DFT results

| compound | system | method | remark | ⁶⁷Zn quadrupole coupling constant (C_Q) [MHz] | asymmetry η_Q of the quadrupole coupling tensor |
|---|---|---|---|---|---|
| a-InGaZnO4 at a low density of 5.53 g/cm³ | Zn atom (bonded to 5 O; to 4 O without the defect; 3.93 Å from the defect) at interstitial H (charge +1; as a hydroxyl; nearest metals Zn at 2.5 Å, In at 2.6 Å, In at 2.6 Å, In at 2.7 Å and Ga at 2.9 Å) | r2SCAN | such values missed their lab check; a learned potential made the glass | -22.9 | 0.34 |